DFT results

According to r2SCAN meta-GGA, Mg3SnO5 [C2/m] has a volume of 10.9 Å³ per atom.

At the GGA-PBEsol level, HfNbFe3Ru [R3m] shows a net moment of 0.00 μB per atom.

According to r2SCAN meta-GGA, SrCuGaP2 [P2_1/c] has a net moment of 0.00 μB per atom.

At the r2SCAN+rVV10 level, Li2CrNb2S6 [P-3m1] shows a lead of the lowest order, collinear or not, over parallel spins of 40 meV per magnetic atom.

At the r2SCAN meta-GGA level, CoSc2VN4 [P2_1/c] shows a volume of 9.9 Å³ per atom.

At the r2SCAN meta-GGA level, KCuCl2F [P-1] shows a density of 2.91 g/cm³ and a cohesive energy of 3.34 eV/atom.

At the r2SCAN meta-GGA level, Sc3HfH8 [R-3m] shows a volume of 8.9 Å³ per atom.

At the an optimally tuned hybrid level, Li2Ca2NdYF12 [P3] (remark: 4f levels left out) shows a calculated band gap of 13.36 eV.

According to r2SCAN meta-GGA, NaCa2Se [P4/nmm] has a density of 2.26 g/cm³, an energy above competing phases of 30 meV/atom, a cohesive energy of 3.07 eV/atom and a states at Fermi level of 0.41 per eV per atom.

According to r2SCAN+rVV10, NpPd2Sb [P6_3/mmc] (remark: the magnetic order is undecided) has a net moment of 0.99 μB per atom.

According to r2SCAN+rVV10, MgSnAsP [I212121] has a net moment of 0.00 μB per atom.

At the r2SCAN meta-GGA level, the (0001) surface of CaTi2C14S4 [P-1] shows a surface energy of 0.04 J/m².